First-principles data

MnP-type PtSi(010)/7.5 O atoms per nm²/MnP-type PtSi(010) junction, written bottom/top, parallel close-packed rows; RPBE (remark: the same calculation in r2SCAN missed its lab check; an idealized interface; the parted faces rebuild; a lower structure may exist); work of separation (at the weakest cut): 0.86 J/m²
bcc W(110)/O/bcc W(110) junction with 45.8 O atoms per nm², written bottom/top, parallel close-packed rows; RPBE (remark: the same calculation in r2SCAN missed its lab check; an idealized interface; the parted faces rebuild; a small or negative work is unsure; a lower structure may exist); work of separation (at the weakest cut): -0.01 J/m²